{"compound": "bare Cu2O(111) slab", "system": "etch step Cl2(g) → 2 Cl (each on 1 Cu), with the surface's Cu-Cu formed, and Cu-Cu and Cu-Cu parted (Cl2 breaking its Cl-Cl bond), periodic slab with a lateral area of 1.24 nm²", "method": "rev-vdW-DF2//r2SCAN+rVV10", "remark": "not checked against measurements; the surface is metastable, as it has a lower form", "ΔE_rxn from isolated reactants to product [eV]": -3.81}
{"compound": "the reaction SiFCH3* → SiCH3* + F* on Si/Ti-terminated Ti5Si3(0001)", "method": "r2SCAN+rVV10//rev-vdW-DF2", "remark": "not checked against measurements; run without spin, with rev-vdW-DF2's change with spin added; the program warned about an electronic state", "reaction energy relative to isolated adsorbed species, without coadsorbate interactions [eV]": -0.96}